DFT results

HSE06 run on F on O's site in amorphous In-Zn oxide (In:Zn = 5:1), at an O site originally bonded to In at 2.04 Å, In at 2.06 Å, In at 2.08 Å, Fermi level at the conduction band minimum, against ½F2 and ½O2 (remark: a learned potential made the glass; not checked against measurements; one site in one model; the ion has left its site, so it's more like an interstitial near a neutral vacancy; in a larger cell the conduction band may take its electrons) finished: formation energy at charge -1 = -0.04 eV
ωB97M-V//ωB97X-D3(BJ) run on gaseous Fe(CO)3(OH2), name: aquatricarbonyliron (remark: not checked against measurements; a ground state's spin is unsure) finished: adiabatic ionisation potential (AIP) = 6.08 eV
PBEsol on r2SCAN+rVV10 geometries run on 180° domain wall on the (101̄0) plane in wurtzite Zn₀.₅₀₀Mg₀.₅₀₀O, IDB* (zigzag) domain wall, one random supercell of 216 sites, no configurational averaging (remark: not checked against measurements) finished: domain wall energy = 148 mJ/m², mean DW migration barrier, planar wall, per step = 195 mJ/m²
r2SCAN+rVV10 run on AlN(101̄0) fully covered with Al–NH₂ and N–H groups (one adsorbate per top-layer Al or N), band of the N-H stretch of weakly hydrogen-bonded NH bonded to Al and Si (one mode per cell) at the reacting site after the step N-H* + SiMe3(NMe2) → N-SiMe3* + HNMe2, cell area 0.9 nm² (remark: not checked against measurements; the product may have lower forms) finished: IR intensity per cell from the dynamic dipole normal to the surface = 0.7 km/mol
RPBE//rev-vdW-DF2 run on decomposition of surface-bound MoOCl₂ to surface-bound MoOCl and chlorine adatom on Mo(321) (remark: this method puts whole depositions too far uphill) finished: reaction energy at infinite separation of the adsorbed species = -0.91 eV
transition-state theory with Eckart tunneling on ωB97M-V//ωB97X-D3(BJ) run on gas-phase reaction MoCl5 + Si(OH)2(OSiH3)2 → Mo(OSi(OH)(OSiH3)2)Cl4 + HCl, second reactant: a molecular model of a geminal silanol; surface modeled: silica (remark: not checked against measurements) finished: log10 of the per-collision reaction probability at 100 °C in the high-pressure limit = -7.1, log10 of the per-collision reaction probability at 200 °C in the high-pressure limit = -7.2, log10 of the per-collision reaction probability at 300 °C in the high-pressure limit = -7.3, log10 of the per-collision reaction probability at 400 °C in the high-pressure limit = -7.3
r2SCAN+rVV10 run on β-Si3N4(0001) with 6.0 NH2 and 6.0 NH per nm², C atom (bonded to H, O and 2 C) of intact adsorbed AlMe2(OiPr), coverage 0.67 per nm² finished: C-H bond distance = 1.10 Å, C-O bond distance = 1.42 Å, C-C bond distance = 1.52 Å, vertical distance above the highest heavy atom of the adsorbate-free surface = 2.6 Å
r2SCAN run on Σ7 (321)[-111] symmetric tilt grain boundary in fcc Ag (remark: not checked against measurements) finished: W_sep (work of separation) = 1.64 J/m2
r2SCAN-D4/SMD//B3LYP-D4 run on NH₂O⁻-mediated Si–N bond breaking in the Si(NHSiH₃)₂F-NHSiH₃ cluster model of silicon nitride in water, 1 M etchant, 3 more waters treated explicitly, associative channel (remark: this method missed its lab check; the change with temperature is unreliable; ωB97M-V's Si-N barriers are far below those from measured etch rates) finished: per-bond log10 TST rate (rate in s⁻¹) for 1 M etchant at T = 80 °C = 4.6
scalar-relativistic ωB97M-V run on an isolated pair of neutral Se and Ag atoms, lowest electronic state found, relative to the separate atoms (remark: not checked against measurements) finished: interaction potential at an internuclear distance of 0.7 Å = 763.8 eV, interaction potential at an internuclear distance of 0.8 Å = 471.6 eV, interaction potential at an internuclear distance of 0.9 Å = 291.7 eV, interaction potential at an internuclear distance of 1 Å = 178.8 eV, interaction potential at an internuclear distance of 1.1 Å = 110.4 eV, interaction potential at an internuclear distance of 1.2 Å = 69.06 eV
PBE0-D3(BJ)/SMD//B3LYP-D4 run on the aqueous cleavage of the Si-N bond of Si(NHSiH3)F2-NHSiH3 (a cluster model of silicon nitride) by HF with H3O⁺, 3 further explicit waters, etchant at 1 mol/L, its parts already together, associative path (remark: this method missed its lab check; a structure keeps a stray imaginary mode) finished: free energy of TS1 (Si–F formation with H transfer) relative to the isolated reactants at 25 °C = 45.6 kJ/mol
rev-vdW-DF2 run on the reaction Ta((CH3)3CN)(N(CH3)2)3(g) + 2 SiH3N(CH3)2(g) → TaSi2(s) + CH3C(CH2)CH3(g) + 4 CH3NCH2(g) + 2 HCN(g) + 15/2 H2(g) (remark: this method missed its lab check, putting depositions too far uphill) finished: ΔEel for the reaction = 9.35 eV, reaction Gibbs energy at 200 °C with all gaseous species at partial pressures of 1 bar = 0.35 eV, reaction Gibbs energy at 300 °C with all gaseous species at partial pressures of 1 bar = -1.20 eV, reaction Gibbs energy at 400 °C with all gaseous species at partial pressures of 1 bar = -2.76 eV